Calculated properties

Crystal & Space group & Theory & B$_0$ [GPa] \\
\hline
Ni$_3$Sn$_2$Sb$_2$ & Cm & GGA-PBEsol & 113 \\
Ti$_5$Se$_3$S & Cm & PET-OMAD-S (machine-learned potential) & 89 \\